cyclo[CH(SiCl2)CHCHCHCH]* → cyclo[CH(SiCl)CHCHCHCH]* + Cl* on Co/Si-terminated CoSi(100) by rev-vdW-DF2 → r(Si···Cl) of the scissile bond in the transition structure 2.69 Å, imaginary frequency of the transition state (magnitude, rigid slab) 78 cm⁻¹, Bader charge on the adsorbate in the transition state (net) -0.90 e, ZPE correction to Ea,fwd 0.01 eV
decomposition of adsorbed SiCl3N(C(CH3)(NCH(CH3)2))(CH(CH3)2) to adsorbed SiCl2N(C(CH3)(NCH(CH3)2))(CH(CH3)2) and an adsorbed chlorine atom on the silicon-terminated (111) surface of NiSi2 by rev-vdW-DF2 (remark: the saddle is mainly another motion than the bond's breaking) → r(Si···Cl) of the scissile bond in the transition structure 2.10 Å, imaginary frequency of the transition state (magnitude, rigid slab) 97 cm⁻¹, Bader charge on the adsorbate in the transition state (net) -0.38 e, ZPE correction to Ea,fwd -0.02 eV